Simulation summary

cubic Al in #225, antimony atoms randomly occupying aluminum lattice sites, 2.9 for every 100 atomic sites of the perfect crystal by PBEsol => root-mean-square displacement of the atoms from their lattice sites 0.08 Å, largest principal strain against the perfect crystal at equal volume (in any cell, uncertain by up to 2 points) 0.4 %
Mo in Im-3m, randomly placed Br atoms on Mo sites, 3.0 per 100 lattice sites by PBEsol => root-mean-square displacement of the atoms from their lattice sites 0.03 Å, largest principal strain against the perfect crystal at equal volume (in any cell, uncertain by up to 2 points) 0.1 %